Simulation summary

At the r2SCAN on HSE06 geometries level, the Ga_Si defect in 4H-SiC (4H polytype, charge 0, spin 1/2, on the hexagonal site of Si, about C1 symmetry, nucleus: C with 4 Si at 1.89 to 1.91 Å, 2.98 Å from the atom with the most spin) (remark: in a test radical the isotropic part was over 25% off the all-electron value) shows a ¹³C Fermi contact term a of 11.0 MHz and an axial component b of the carbon-13 hyperfine tensor (A∥ = a + 2b) of 7.36 MHz.